When Lu_{Hf} in ferroelectric orthorhombic HfO2 (net magnetization 1 μB (q = 0), 0 μB (q = -1)) is calculated with HSE06 (remark: the same atoms are lower as another defect; from an extrapolated curve; such values missed their lab check), the E_rel (q = 0, from the q = -1 geometry) is 0.95 eV and the electron–phonon coupling strength (Huang–Rhys factor) in charge state 0, from the geometry of charge state -1 is 30.
We ran DD-r²SCAN on S_{N} in β-Si3N4 (N site with 3 Si ligands, mean bond length 1.73 Å, net spin moment 1 μB when the charge is 0 and 0 μB when it is -1) (remark: one charge is never the lowest (negative U); such values missed their lab check) and found that its E_rel (q = 0, from the q = -1 geometry) is 1.32 eV, its electron–phonon coupling strength (Huang–Rhys factor) in charge state 0, from the geometry of charge state -1 is 28, its ħω_eff, charge state q = 0, along the 0/-1 configuration coordinate is 43 meV, its E_rel (q = -1, from the q = 0 geometry) is 1.43 eV, its electron–phonon coupling strength (Huang–Rhys factor) in charge state -1, from the geometry of charge state 0 is 27 and its ħω_eff, charge state q = -1, along the 0/-1 configuration coordinate is 48 meV.
We ran HSE06 on Se_{C} in 4H-SiC (P63mc) (h configuration on the C sublattice, M(q = +2) = 0 μ_B, M(q = +1) = 1 μ_B) (remark: such values missed their lab check) and found that its E_rel (q = +2, from the q = +1 geometry) is 0.62 eV, its electron–phonon coupling strength (Huang–Rhys factor) in charge state +2, from the geometry of charge state +1 is 12, its ħω_eff, charge state q = +2, along the +2/+1 configuration coordinate is 47 meV, its ħω_eff, charge state q = +1, along the +2/+1 configuration coordinate is 38 meV and its photoluminescence linewidth at 0 K for recombination of a valence-band hole with the defect in charge state +1 is 0.47 eV.
We ran DD-r²SCAN on Ir_{i} in α-quartz SiO2 (P3221) (total spin moment of 0 μB in the -1 charge state and 1 μB in the -2 charge state, with a metastable structure in the -2 charge state) (remark: such values missed their lab check) and found that its E_rel (q = -1, from the q = -2 geometry) is 1.69 eV.
When Ca_{i} in diamond cubic Si (net magnetization 1 μB (q = +1), 2 μB (q = 0)) is calculated with DD-r²SCAN (remark: the spin is unsure; depends on the cell's size; such values missed their lab check), the E_rel (q = +1, from the q = 0 geometry) is 0.02 eV, the electron–phonon coupling strength (Huang–Rhys factor) in charge state +1, from the geometry of charge state 0 is 0.72, the ħω_eff, charge state q = +1, along the +1/0 configuration coordinate is 29 meV, the E_rel (q = 0, from the q = +1 geometry) is 0.02 eV, the electron–phonon coupling strength (Huang–Rhys factor) in charge state 0, from the geometry of charge state +1 is 0.62 and the ħω_eff, charge state q = 0, along the +1/0 configuration coordinate is 26 meV.
We ran HSE06 on a nearest-neighbor H_{i}–Sn_{Ga} pair in indium gallium zinc oxide InGaZnO4 (P2/m) (cation-ordered cell, M = 1 μB at charge +1, M = 0 μB at charge 0, metastable structure in charge state 0) (remark: one charge is never the lowest (negative U); the pair isn't bound at some charges; from an extrapolated curve; such values missed their lab check) and found that its E_rel (q = 0, from the q = +1 geometry) is 1.83 eV.